- (100) germanium substrate, originally bare with buckled dimers in a p(2×2) pattern, that has taken up 6.3 × 10¹⁴ O atoms cm⁻², recoil ejection of GeO from the surface, kick along the outward normal to the group GeO as a whole with ligands that it shared with its neighbours, which has 1 Ge-O and 1 O-Ge bonds to the surface and whose Ge is outermost, 1.28 nm² cell at 0 K, one trajectory after a recoil of 7.037 eV: r²SCAN molecular dynamics perpendicular kinetic energy E⊥ of GeO at 14.9 fs 5.01 eV, perpendicular kinetic energy E⊥ of GeO at 32.14 fs 2.63 eV, perpendicular kinetic energy E⊥ of GeO at 56.14 fs 1.51 eV, perpendicular kinetic energy E⊥ of GeO at 86.14 fs 0.94 eV, perpendicular kinetic energy E⊥ of GeO at 125.14 fs 0.63 eV, perpendicular kinetic energy E⊥ of GeO at 170.14 fs 0.49 eV